Calculated properties

Crystal  Symmetry  System  Functional  Remark  Result
added fluorine atom in amorphous Cu50Ta50  -  in one cell, at the highest saddle of the easiest endless path, with nearby atoms Ta 2.12, Ta 2.17, Cu 2.27, Cu 2.32, Ta 2.34, Ta 2.66, Ta 2.72 Å away, without zero-point energy  r2SCAN  not checked against measurements; for H in metallic glasses such barriers are mostly above the measured ones; a learned potential made the glass  permeability activation energy E_Φ per atom referenced to F2(g) -1.04 eV; diffusion activation energy 1.62 eV
Ru  P63/mmc  ordered alloy with germanium at a site fraction x = 1/16 on the ruthenium sublattice, neutral Ru15Ge supercell, space group P-6m2, uniaxial tension along [0001], all other stress components relaxed  r2SCAN  run without spin, though a magnetic state lies lower at the highest stress  strain energy at 11.2% tensile strain 193.2 meV per atom; strain energy at 12.5% tensile strain 229.2 meV per atom; strain energy at 15% tensile strain 293.2 meV per atom
added chlorine atom in amorphous Ti37Al27C36  -  average over structural realizations  r2SCAN on a learned potential's geometries  a learned potential made the glass; too high, as those sites weren't relaxed in DFT  median energy of metastable sites above the most stable site 2.49 eV
HfZrO4  Pc  F on O's site next to La on Zr's site, polar orthorhombic phase, Hf and Zr in alternate (001) planes, charge -1, spin 1/2, on the O site with 1 Hf and 2 Zr at a mean 2.11 Å, about C1 symmetry, nucleus: Hf with 7 O at 2.06 to 2.23 Å, 3.38 Å from the atom with the most spin  r2SCAN on HSE06 geometries  hardly checked against measurements for such a metal; this charge is never the stable one; the isotropic part lacks core polarization  Hf-177 isotropic HFCC 21.6 MHz; dipolar ¹⁷⁷Hf hyperfine coupling constant T (A∥ = a_iso + 2T) -0.82 MHz